Computed values

Q: What does r²SCAN give for an Y₈RhSe₇(401) slab (Cmmm)?
A: The E_surf is 0.66 J m-2.

Q: What does r2SCAN+rVV10 give for KThPa₂O₃N₃ (C2/m)?
A: The V/N is 16.7 Å³ per atom.

Task: estimate the r²SCAN result for Ta₁₉Pt₃Zn₈ (Cm).
Answer: D_calc 15.32 g/cc, energy relative to competing phases 105 meV per atom, cohesive energy E_c 6.17 eV atom⁻¹ and total DOS at the Fermi energy 0.89 per eV per atom

Task: estimate the r²SCAN result for Ru3Pt2 (R-3m).
Answer: G 129 GPa and elastic modulus (E) 340 GPa